DFT results

AgNaO(1 1 0) surface in I4/mmm, tetragonal, 13.2 Å film by PBEsol -> average nearest-neighbour interatomic distance 2.133 Å, film thickness t from the outermost nuclear positions 11.09 Å, minimum interatomic distance 2.031 Å
ordered Ga₀.₅Al₀.₅Sb(1 0 0) surface in P4̄m2, tetragonal, 15.2 Å film by PBEsol -> surface formation energy 0.61 J/m2